(11-20) InZnF6 surface (R-3), 13.2 Å film by mTASK → density of states within about 0.2 eV of the Fermi level 0.710 states/eV per atom
(11-20) RhSrF6 surface (R-3m), 7.2 Å film by HISS → largest spin moment on one atom 0.703 μB
Fe5Co3Pt2 (P4/mmm) by SevenNet-l3i5 (machine-learned potential) → energy of formation -0.15 eV/atom
In8CoCa2 (P4/mmm) by BEEF-vdW → density of states within about 0.4 eV of the Fermi level 0.484 states/eV per atom
Ga3AlSe4 (P3m1), Bi substituting for Se (site 5 of 8), 1 in 24 by r²SCAN+D3(BJ) → substitution energy 2.55 eV
InMgCa (I4/mmm), point defect Cd_Mg, 1 in 10 by OFR2 (remark: doubtful: it includes the strain energy of another functional's geometry) → substitution energy -0.12 eV
fct PtCo, point defect Y_Pt, 1 in 16 by HSE06 hybrid DFT → density of states within about 0.4 eV of the Fermi level 0.322 states/eV per atom, spin polarisation near the Fermi level -38.01 %, net spin moment of the cell 41.09 μB, largest spin moment on one atom 2.454 μB
(100) AlGa2CuSr surface (I-4m2), 10.5 Å film by r2SCAN meta-GGA → surface energy 1.08 J/m2
Sn2AgSb3 (Cc), point defect Vac_Sn (q = 0) (site 1 of 2), 36-atom cell by HISS (remark: doubtful: a label or description may not fit the structure that was computed) → density of states within about 0.4 eV of the Fermi level 0.096 states/eV per atom
AgBO2 (C2/c) by DFT (PBEsol) → bulk modulus 82 GPa
BaPd2P (I41/amd), neutral C interstitial, 32-atom cell, from the pure elements by DFT (PBEsol) → defect formation energy 1.92 eV
(110) AgAuSr surface (Pnma), 7.9 Å film by HISS (remark: doubtful: it includes the strain energy of another functional's geometry) → surface energy 0.77 J/m2
Ge8Se3STe4, sheet by HSE12 (remark: doubtful) → ionization energy 4.36 eV
(010) PdTl2ClBr3 surface (Amm2), 10.1 Å film by HSE06 hybrid DFT → surface energy 0.13 J/m2
C (R-3m), point defect P_C (site 1 of 2), 1 in 64 by r²SCAN+rVV10 → lattice constant a 2.465 Å, lattice constant c 21.20 Å, mean distance from the doped site to its 3 nearest neighbours 1.714 Å, change in volume per atom 4.253 %
B5P2As2Sb (Imm2), point defect Ga_B (next to 2 As and 2 Sb), 1 in 25 by r2SCAN meta-GGA → substitution energy 1.26 eV